DFT results

compound & symmetry & case & method & remark & average outward displacement of the defect's nearest neighbors [Å] & largest atomic shift in the host crystal [Å] \\
\hline
Al2 As3 Ga4 Sb3 & P3m1, #156 & neutral Ga-on-As antisite (Ga$_{\mathrm{As}}$) (site 3 of 3), 36-atom simulation cell & r2SCAN meta-GGA & - & -0.022 & 0.089 \\
As1 In3 P1 Sb1 & P$\bar{4}$m2, #115 & neutral In-on-As antisite (In$_{\mathrm{As}}$), 24-atom simulation cell & r2SCAN meta-GGA & - & 0.122 & 0.159 \\
AmP & Fm-3m & neutral P vacancy, 32-atom cell & DFT (PBEsol) & - & 0.035 & 0.035 \\
Ta3 Ti1 V8 & P3m1, #156 & neutral vanadium vacancy (Vac$_{\mathrm{V}}$) (site 1 of 4), 36-atom simulation cell & r2SCAN meta-GGA & - & -0.212 & 0.240 \\
O1 Se1 U1 & P4/nmm, #129 & neutral Se vacancy (V$_{\mathrm{Se}}$), 24-atom simulation cell & DFT (PBEsol) & - & -0.035 & 0.088 \\
O6 Sr2 Ti1 Zr1 & C2/m, #12 & neutral Ti-on-Sr antisite (Ti$_{\mathrm{Sr}}$), 30-atom simulation cell & r2SCAN meta-GGA & - & -0.472 & 0.730 \\
Sr2Au & Pnnm & neutral Au vacancy, 24-atom cell & r2SCAN meta-GGA & - & 0.012 & 0.045 \\
Pt3Pd5 & R-3m & neutral Pt vacancy, 32-atom cell & r2SCAN meta-GGA & - & -0.057 & 0.098 \\
As2 Ga6 P3 Sb1 & Cm, #8 & neutral Ga vacancy (V$_{\mathrm{Ga}}$) (site 1 of 6), 36-atom simulation cell & r2SCAN meta-GGA & - & -0.115 & 0.259 \\
Au1 Ni3 O1 & Pm$\bar{3}$m, #221 & neutral Ni-on-Au antisite (Ni$_{\mathrm{Au}}$), 35-atom simulation cell & r2SCAN meta-GGA & - & -0.065 & 0.087 \\
Al6 Nb1 Ti5 & Immm, #71 & neutral Al vacancy (V$_{\mathrm{Al}}$) (next to 4 Al, 1 Nb and 7 Ti), 36-atom simulation cell & r2SCAN meta-GGA & - & 0.006 & 0.028 \\
Mg1 O4 Sn2 Zn1 & Pm, #6 & neutral Zn vacancy (V$_{\mathrm{Zn}}$), 32-atom simulation cell & r2SCAN+D3(BJ) & - & 0.197 & 0.562 \\
FrRb2Au3 & P4/mmm & neutral Au vacancy (next to 6 Au and 8 Rb), 24-atom cell & r2SCAN meta-GGA & - & 0.054 & 0.136 \\
As1 Co1 Nb1 & Pnma, #62 & neutral Co-on-Nb antisite (Co$_{\mathrm{Nb}}$), 24-atom simulation cell & r2SCAN meta-GGA & - & -0.031 & 0.105 \\
LiHAlPO5 & P-1 & neutral Al vacancy (site 1 of 2), 36-atom cell & r2SCAN meta-GGA & - & 0.039 & 1.594 \\
Ta5 W1 & Cmmm, #65 & neutral Ta-on-W antisite (Ta$_{\mathrm{W}}$), 24-atom simulation cell & r2SCAN meta-GGA & - & 0.037 & 0.041 \\
Fe2 Ge1 Hf1 & Fm$\bar{3}$m, #225 & neutral Fe vacancy (V$_{\mathrm{Fe}}$), 32-atom simulation cell & r2SCAN meta-GGA & doubtful & -0.083 & 0.206 \\
Na3MoCl6 & P-31c & neutral Cl vacancy, 40-atom cell & r2SCAN meta-GGA & - & -0.103 & 0.240 \\
Au1 N2 Ti3 & P6$_{3}$/mmc, #194 & neutral Au vacancy (V$_{\mathrm{Au}}$), 48-atom simulation cell & r2SCAN meta-GGA & - & -0.017 & 0.043 \\
Ga1 In7 P7 Sb1 & Cm, #8 & neutral In-on-P antisite (In$_{\mathrm{P}}$) (site 1 of 7), 32-atom simulation cell & r2SCAN meta-GGA & - & 0.166 & 0.217 \\
Al2 In5 N2 P5 & Imm2, #44 & neutral P vacancy (V$_{\mathrm{P}}$) (site 5 of 5), 28-atom simulation cell & r2SCAN meta-GGA & - & -0.206 & 0.363 \\
Pb4 S7 Se1 Sn4 & Pm, #6 & neutral Pb vacancy (V$_{\mathrm{Pb}}$) (site 2 of 4), 32-atom simulation cell & DFT (PBEsol) & - & 0.102 & 0.153 \\
Cl1 F3 Sn2 & P2$_{1}$3, #198 & neutral Sn vacancy (V$_{\mathrm{Sn}}$) (site 1 of 2), 24-atom simulation cell & HSE06 hybrid DFT & - & -0.059 & 1.270 \\
Ag1 Au5 Pd2 & Pbam, #55 & neutral Au vacancy (V$_{\mathrm{Au}}$) (site 2 of 3), 32-atom simulation cell & r2SCAN meta-GGA & - & -0.041 & 0.090 \\
Ca6 Nb1 O8 & I4/mmm, #139 & neutral O vacancy (V$_{\mathrm{O}}$) (6-fold site), 30-atom simulation cell & r2SCAN meta-GGA & - & 0.033 & 0.038 \\
C5 Hf1 Zr5 & P$\bar{1}$, #2 & neutral C vacancy (V$_{\mathrm{C}}$) (site 2 of 3), 33-atom simulation cell & r2SCAN meta-GGA & - & 0.092 & 0.104 \\
P2 Se6 Tl1 Y1 & P2$_{1}$, #4 & neutral P-on-Se antisite (P$_{\mathrm{Se}}$) (site 6 of 6), 40-atom simulation cell & r2SCAN meta-GGA & - & -0.153 & 0.155 \\
Hf1 Ni2 Si2 Ti1 & Pmn2$_{1}$, #31 & neutral Hf vacancy (V$_{\mathrm{Hf}}$), 24-atom simulation cell & r2SCAN meta-GGA & - & -0.034 & 0.197 \\
Al6 Cr1 Ti1 & P4/mmm, #123 & neutral Cr-on-Al antisite (Cr$_{\mathrm{Al}}$) (next to 8 Al, 2 Cr and 2 Ti), 32-atom simulation cell & DFT (PBEsol) & - & -0.047 & 0.137 \\
Ba3 Fe1 O9 Ta2 & P$\bar{3}$m1, #164 & neutral O vacancy (V$_{\mathrm{O}}$) (next to 2 Ta), 30-atom simulation cell & r2SCAN meta-GGA & - & 0.045 & 0.054 \\
Au2 Ba1 Ca1 Sb2 & P$\bar{3}$m1, #164 & neutral Au vacancy (V$_{\mathrm{Au}}$), 24-atom simulation cell & r2SCAN meta-GGA & - & -0.110 & 0.132 \\
Hf1 Mo1 N4 Zr2 & P3m1, #156 & neutral Zr-on-Hf antisite (Zr$_{\mathrm{Hf}}$), 32-atom simulation cell & r2SCAN meta-GGA & - & 0.027 & 0.034 \\